Calculated properties

When HfAu2 in I4/mmm, #139 is calculated with r2SCAN (remark: doubtful), the basal-plane resistivity due to electron-phonon scattering at 300 K is 50.32 μΩ·cm, the c-axis resistivity due to electron-phonon scattering at 300 K is 58.79 μΩ·cm, the EPC constant λ is 0.586 and the electron mean free path at 300 K is 5.647 nm.

When TiW6 in R-3m is calculated with r2SCAN, the basal-plane resistivity due to electron-phonon scattering at 300 K is 5.223 μΩ·cm, the c-axis resistivity due to electron-phonon scattering at 300 K is 6.708 μΩ·cm, the EPC constant λ is 0.170 and the electron mean free path at 300 K is 21.80 nm.

We ran r2SCAN on CdSb2 in P-3m1, #164 and found that its basal-plane resistivity due to electron-phonon scattering at 300 K is 26.10 μΩ·cm, its c-axis resistivity due to electron-phonon scattering at 300 K is 26.96 μΩ·cm, its EPC constant λ is 0.838 and its electron mean free path at 300 K is 5.759 nm.

When RuIrNiAl3 in P3m1, #156 (on the lattice of RuCoNiAl3) is calculated with r2SCAN, the basal-plane resistivity due to electron-phonon scattering at 300 K is 7.175 μΩ·cm, the c-axis resistivity due to electron-phonon scattering at 300 K is 6.730 μΩ·cm, the EPC constant λ is 0.206 and the electron mean free path at 300 K is 35.45 nm.

We ran r2SCAN on Ti2PtIrCu2Al2 in P-4m2, #115 and found that its basal-plane resistivity due to electron-phonon scattering at 300 K is 74.96 μΩ·cm, its c-axis resistivity due to electron-phonon scattering at 300 K is 77.46 μΩ·cm, its EPC constant λ is 0.638 and its electron mean free path at 300 K is 2.206 nm.

When YLaRu2Sn2 in P4mm, #99 (on the lattice of CaLaRu2Sn2) is calculated with PBEsol, the basal-plane resistivity due to electron-phonon scattering at 300 K is 60.48 μΩ·cm, the c-axis resistivity due to electron-phonon scattering at 300 K is 72.15 μΩ·cm, the EPC constant λ is 0.382 and the electron mean free path at 300 K is 3.823 nm.

When WCu3 in P63/mmc, #194 (on the lattice of WIr3) is calculated with PBEsol, the basal-plane resistivity due to electron-phonon scattering at 300 K is 79.89 μΩ·cm, the c-axis resistivity due to electron-phonon scattering at 300 K is 62.29 μΩ·cm, the EPC constant λ is 0.426 and the electron mean free path at 300 K is 2.799 nm.

When Lu2SiSe in P4/mmm, #123 is calculated with r2SCAN, the basal-plane resistivity due to electron-phonon scattering at 300 K is 18.98 μΩ·cm, the c-axis resistivity due to electron-phonon scattering at 300 K is 18.33 μΩ·cm, the EPC constant λ is 0.141 and the electron mean free path at 300 K is 20.76 nm.

We ran PBEsol on HfS in P63/mmc, #194 (on the lattice of TiS) and found that its basal-plane resistivity due to electron-phonon scattering at 300 K is 19.57 μΩ·cm, its c-axis resistivity due to electron-phonon scattering at 300 K is 18.67 μΩ·cm, its EPC constant λ is 0.437 and its electron mean free path at 300 K is 9.106 nm.

When Nb3CoAl3Si2 in P-62m, #189 is calculated with r2SCAN, the basal-plane resistivity due to electron-phonon scattering at 300 K is 62.35 μΩ·cm, the c-axis resistivity due to electron-phonon scattering at 300 K is 36.83 μΩ·cm, the EPC constant λ is 0.300 and the electron mean free path at 300 K is 5.279 nm.

When Ni2Si in P4/nmm, #129 is calculated with PBEsol, the basal-plane resistivity due to electron-phonon scattering at 300 K is 17.29 μΩ·cm, the c-axis resistivity due to electron-phonon scattering at 300 K is 22.98 μΩ·cm, the EPC constant λ is 0.166 and the electron mean free path at 300 K is 15.23 nm. In the lab, Ni2Si (orthorhombic, Pnma) shows a resistivity of 25 μΩ cm (approximate).

We ran r2SCAN on CuAuIn4 in P4/mmm, #123 and found that its basal-plane resistivity due to electron-phonon scattering at 300 K is 6.889 μΩ·cm, its c-axis resistivity due to electron-phonon scattering at 300 K is 7.254 μΩ·cm, its EPC constant λ is 0.353 and its electron mean free path at 300 K is 16.68 nm.